{"compound": "Ca2 Ge1 O10 Si1 Sn2", "space_group": "C2", "method": "DFT (PBEsol)", "electron effective mass [electron masses]": 0.38}
{"compound": "(110) C2 Ta1 Zr1 surface", "space_group": "P4/mmm", "system": "4.6 Å thick film", "method": "DFT (PBEsol)", "density of states within about 0.2 eV of the Fermi level [states/eV per atom]": 0.312}
{"compound": "As6 Nb3 P2 Ta1", "space_group": "Cm", "method": "DFT (PBE)", "formation energy [eV per atom]": -0.55}
{"compound": "Ag1 Te2 Y1", "space_group": "P-42_1m", "method": "DFT (PBE)", "calculated band gap [eV]": 0.91}
{"compound": "Al6 Cu1", "space_group": "C2/m", "method": "DFT (PBEsol)", "volume [Å³ per atom]": 15.4}
{"compound": "LaCoSi", "space_group": "P4/nmm", "system": "neutral H interstitial, 24-atom cell, from the pure elements", "method": "r2SCAN meta-GGA", "remark": "doubtful: it includes the strain energy of another functional's geometry", "formation energy [eV]": -0.48}
{"compound": "BaSr2TiMoO8", "space_group": "R3m", "method": "revPBE", "calculated band gap [eV]": 2.98}
{"compound": "Fe1 Mn1", "space_group": "Pm-3m", "system": "Zn dopant on a Mn site (Zn_Mn), Zn doping level: 6.25%", "method": "DFT (PBE)", "remark": "doubtful: the average over energy may be far from the value at the Fermi level itself, and can even change the other way", "density of states within about 0.4 eV of the Fermi level [states/eV per atom]": 1.327}